Computed values

orthorhombic SnWO$_{5}$ (Pmma) by r2SCAN+rVV10 → electronic DOS in a window of about ±0.4 eV centered on the Fermi energy 0.156 states/eV per atom
Cu2Sb-type manganese aluminum germanide (100) (P4/nmm), d$_{slab}$ = 7.7 Å by LDA → net magnetization 0.84 Bohr magnetons per atom
tetragonal niobium mononitride (NbN) (I4$_{1}$md), (110) slab, d$_{slab}$ = 13.4 Å by r²SCAN → γ$_{surf}$ 2.95 J/m2
cubic perovskite potassium magnesium trifluoride, bismuth atom occupying a magnesium lattice site ($\mathrm{Bi_{Mg}}$), on 1 of 7 sublattice sites by PBE+U+D3 → cell spin magnetic moment 1 μB, highest spin magnetic moment among all atomic sites 0.482 μB